Task: estimate the r2SCAN+rVV10 result for (H3O)F [Pnma].
Answer: electrons per atom (filled shells, O 2p) 5.0, band centre from the valence band top (filled shells, O 2p) -3.61 eV, electrons per atom (filled shells, H 1s) 0.4, band centre from the valence band top (filled shells, H 1s) -6.10 eV, electrons per atom (filled shells, F 2p) 5.6 and band centre from the valence band top (filled shells, F 2p) -0.90 eV

Task: estimate the DFT (r2SCAN) result for La2MnIr3Ge4 [P-4m2].
Answer: electrons per atom (filled shells, La 5d) 2.2, band centre from the Fermi level (filled shells, La 5d) -2.72 eV, electrons per atom (filled shells, La 4f) 0.2, band centre from the Fermi level (filled shells, La 4f) -1.85 eV, electrons per atom (filled shells, Mn 3d) 5.5 and band centre from the Fermi level (filled shells, Mn 3d) -3.04 eV

Task: estimate the DFT (r2SCAN) result for Zr4In3 [P6/mmm].
Answer: electrons per atom (filled shells, Zr 4d) 3.1, band centre from the Fermi level (filled shells, Zr 4d) -1.34 eV, electrons per atom (filled shells, In 5s) 1.0, band centre from the Fermi level (filled shells, In 5s) -6.31 eV, electrons per atom (filled shells, In 5p) 2.4 and band centre from the Fermi level (filled shells, In 5p) -3.01 eV

Q: What does DFT (r2SCAN) give for K2UOs3O12 [C2]?
A: The electrons per atom (filled shells, K 3p) is 6.0, the band centre from the Fermi level (filled shells, K 3p) is -13.61 eV, the electrons per atom (filled shells, U 6d) is 1.7, the band centre from the Fermi level (filled shells, U 6d) is -4.77 eV, the electrons per atom (filled shells, U 5f) is 2.5 and the band centre from the Fermi level (filled shells, U 5f) is -3.03 eV.

Task: estimate the DFT (r2SCAN) result for CsTl2In3F12 [R-3m].
Answer: electrons per atom (filled shells, Cs 5p) 5.9, band centre from the valence band top (filled shells, Cs 5p) -4.85 eV, electrons per atom (filled shells, Tl 6s) 1.9, band centre from the valence band top (filled shells, Tl 6s) -1.18 eV, electrons per atom (filled shells, Tl 6p) 0.4 and band centre from the valence band top (filled shells, Tl 6p) -1.66 eV

Task: estimate the DFT (r2SCAN) result for Zr2Pt [I4/mcm].
Answer: electrons per atom (filled shells, Zr 4d) 3.0, band centre from the Fermi level (filled shells, Zr 4d) -1.60 eV, electrons per atom (filled shells, Pt 5d) 8.8 and band centre from the Fermi level (filled shells, Pt 5d) -4.20 eV

Task: estimate the DFT (r2SCAN) result for NiAlON [P4/nmm].
Answer: electrons per atom (filled shells, Ni 3d) 8.5, band centre from the Fermi level (filled shells, Ni 3d) -2.56 eV, electrons per atom (filled shells, Al 3p) 0.8, band centre from the Fermi level (filled shells, Al 3p) -7.88 eV, electrons per atom (filled shells, O 2p) 5.1 and band centre from the Fermi level (filled shells, O 2p) -7.93 eV

Q: What does DFT (r2SCAN) give for LaNi5Ge2 [Immm]?
A: The electrons per atom (filled shells, Ge 4s) is 1.4, the band centre from the Fermi level (filled shells, Ge 4s) is -9.54 eV, the electrons per atom (filled shells, Ge 4p) is 3.1 and the band centre from the Fermi level (filled shells, Ge 4p) is -3.93 eV.

Task: estimate the DFT (r2SCAN) result for Ba2Zn2As2O [P6_3/mmc].
Answer: electrons per atom (filled shells, Ba 5p) 5.9, band centre from the valence band top (filled shells, Ba 5p) -12.57 eV, electrons per atom (filled shells, Zn 3d) 10, band centre from the valence band top (filled shells, Zn 3d) -6.81 eV, electrons per atom (filled shells, As 4s) 1.8 and band centre from the valence band top (filled shells, As 4s) -10.01 eV

Q: What does r2SCAN+rVV10 give for AgGaTe2 [I-42d]?
A: The electrons per atom (filled shells, Ag 4d) is 9.9, the band centre from the valence band top (filled shells, Ag 4d) is -4.00 eV, the electrons per atom (filled shells, Ga 4s) is 1.2, the band centre from the valence band top (filled shells, Ga 4s) is -7.35 eV, the electrons per atom (filled shells, Ga 4p) is 1.9 and the electrons per atom (filled shells, Te 5s) is 1.7.

Q: What does r2SCAN+rVV10 give for Cu2MnAlTe4 [I-42m]?
A: The electrons per atom (filled shells, Cu 3d) is 9.8, the band centre from the Fermi level (filled shells, Cu 3d) is -2.23 eV, the electrons per atom (filled shells, Mn 3d) is 5.4, the band centre from the Fermi level (filled shells, Mn 3d) is -3.24 eV, the electrons per atom (filled shells, Al 3p) is 1.8 and the electrons per atom (filled shells, Te 5s) is 1.7.

Task: estimate the DFT (r2SCAN) result for Ga3Cm(BO3)4 [R32].
Answer: electrons per atom (filled shells, Ga 4s) 0.5, band centre from the valence band top (filled shells, Ga 4s) -6.88 eV, electrons per atom (filled shells, Ga 4p) 0.8, band centre from the valence band top (filled shells, Ga 4p) -4.73 eV, electrons per atom (filled shells, Cm 6d) 1.1 and band centre from the valence band top (filled shells, Cm 6d) -3.39 eV

Q: What does DFT (r2SCAN) give for Rb3GdSi2O7 [P6_3/mmc]?
A: The electrons per atom (filled shells, Rb 4p) is 5.9, the band centre from the valence band top (filled shells, Rb 4p) is -9.17 eV, the electrons per atom (filled shells, Gd 5d) is 1.3, the band centre from the valence band top (filled shells, Gd 5d) is -2.73 eV, the electrons per atom (filled shells, Gd 4f) is 7.1 and the band centre from the valence band top (filled shells, Gd 4f) is -2.14 eV.

Q: What does DFT (r2SCAN) give for Ca2NiC4 [Ibam]?
A: The electrons per atom (filled shells, Ni 3d) is 8.8, the band centre from the valence band top (filled shells, Ni 3d) is -2.06 eV, the electrons per atom (filled shells, C 2p) is 3.4 and the band centre from the valence band top (filled shells, C 2p) is -4.80 eV.

Task: estimate the r2SCAN+rVV10 result for C16H16N6O12 [P-1].
Answer: electrons per atom (filled shells, C 2p) 2.6, band centre from the valence band top (filled shells, C 2p) -4.84 eV, electrons per atom (filled shells, H 1s) 0.6, band centre from the valence band top (filled shells, H 1s) -5.87 eV, electrons per atom (filled shells, O 2p) 4.5 and band centre from the valence band top (filled shells, O 2p) -3.05 eV

Q: What does DFT (r2SCAN) give for Th2RhB10 [Pbam]?
A: The electrons per atom (filled shells, B 2p) is 2.4 and the band centre from the Fermi level (filled shells, B 2p) is -5.44 eV.